crystal	space group	functional	remark	ΔHf [eV per atom]	experimental value
SnBr2I2	C2/c	DFT-r2SCAN	doubtful: it includes the strain energy of another functional's geometry	-0.8	-
Y₆ScInN₈	#12	SevenNet-0 (machine-learned potential)	-	-1.5	-
Hf₂VSn	#123	DFT-r2SCAN	-	-0.2	-
TiCr2	Fd-3m	DFT-PBEsol	-	-0.1	-
Sc₄RuCu₂Zn	#166	TM	doubtful: it includes the strain energy of another functional's geometry	-0.3	-
cassiterite (tin dioxide)	-	DFT-r2SCAN	-	-1.9	formation enthalpy = -580.7 kJ/mol (tetragonal, 298 K)
Y3Ni4Zn2	C2/m	DFT-HSE06	-	-0.3	-
CoCu₈	#139	DFT-r2SCAN	doubtful: it includes the strain energy of another functional's geometry	0.1	-